{"compound": "amorphous indium gallium zinc oxide with an atomic ratio of In:Ga:Zn = 1:1:2", "system": "In atom (with a share of the trapped electrons; neighbours O at 2.07, 2.10 and 2.30 Å; nearest metal In at 2.78 Å; 3.05 Å from the defect) at an O vacancy holding one H (charge -1; as H on metal; the missing O was bonded to 3 In and 1 Zn; nearest metals Zn at 1.9 Å, In at 2.2 Å, In at 2.6 Å, In at 3.1 Å and Zn at 3.7 Å)", "method": "HSE06 on r2SCAN geometries", "remark": "such values missed their lab check, which had only other elements; a learned potential made the glass; metals trap two of the electrons, and in HSE06 such forms are almost never as stable as charge +1; includes a lasting rearrangement of the glass", "quadrupole coupling C_Q of ¹¹⁵In [MHz]": -487, "field-gradient asymmetry η": 0.70}
{"compound": "a-InGaZnO4 (cooling rate 3 K/ps)", "system": "In atom (bonded to 5 O; 3.21 Å from the defect) at interstitial H (charge -1; as a hydroxyl; nearest metals Ga at 2.4 Å, Ga at 2.4 Å, Zn at 2.5 Å, In at 3.1 Å and In at 3.2 Å)", "method": "LAK on r2SCAN geometries", "remark": "such values missed their lab check, which had only other elements; a learned potential made the glass; metals trap two of the electrons, and in HSE06 such forms are almost never as stable as charge +1; includes a lasting rearrangement of the glass; the sign means little, as η is near 1", "quadrupole coupling C_Q of ¹¹⁵In [MHz]": 106}